The W(Hf) defect in orthorhombic hafnium dioxide [Pca21, no. 29] (charge +1, spin 1/2, about C1 symmetry, nucleus: Hf with 7 O at 2.02 to 2.24 Å, 3.39 Å from the atom with the most spin) was studied in DD-PBE0 on HSE06 geometries (remark: hardly checked against measurements for such a metal; the electron may be partly the host's own; the isotropic part lacks core polarization), where its Hf-177 isotropic HFCC equals 13.3 MHz and its dipolar ¹⁷⁷Hf hyperfine coupling constant T (A∥ = a_iso + 2T) equals 0.63 MHz.